| Formula | Symmetry | Case | Functional | Remark | Surface energy [J/m^2] |
|---|---|---|---|---|---|
| zinc-blende CdTe | F-43m | (110) surface, 6.9 Å film | bond-order (force field) | - | 0.6 |
| ScNbSi4 | Amm2 | (010) surface, 5.5 Å film | DFT-LDA | doubtful: it includes the strain energy of another functional's geometry | 2.2 |
| C2 Ga1 V1 (11-20) | P6<sub>3</sub>mc, hexagonal | 8.3 Å thick | PW91 | doubtful: it includes the strain energy of another functional's geometry | 1.8 |
| ordered CdS<sub>0.5</sub>Se<sub>0.5</sub> (110) | P4/mmm, tetragonal | 5.5 Å thick | PET-MAD-S 1.6 (machine-learned potential) | - | 0.3 |
| Al4 Ni1 (10-11) | R-3m, rhombohedral | 4.9 Å thick | EAM (force field) | - | 1.1 |
| CuPt-ordered Ga<sub>0.5</sub>Al<sub>0.5</sub>As (11-20) | - | 16.0 Å thick | optB88-vdW | doubtful: it includes the strain energy of another functional's geometry | 0.8 |
| Cd5MgS5Se | P31m | (10-10) surface, 6.2 Å film | r2SCAN meta-GGA | - | 0.5 |
| CuPt-ordered Ga2PAs | R3m | (11-20) surface, 11.8 Å film | DFT (PBEsol) | - | 0.8 |
| Al1 Cu1 Ni1 (11-20) | P3m1, trigonal | 6.7 Å thick | DFT (PBE) | doubtful: it includes the strain energy of another functional's geometry | 1.8 |
| MnP-type zirconium monotelluride (010) | - | 9.3 Å thick | DFT (PBEsol) | - | 1.1 |
| C1 Nb1 Ti1 (11-20) | P3m1, trigonal | 4.6 Å thick | DFT (PBEsol) | - | 3.0 |
| α-PbO2-type germanium dioxide (001) | - | 4.8 Å thick | SevenNet-0 (machine-learned potential) | - | 0.6 |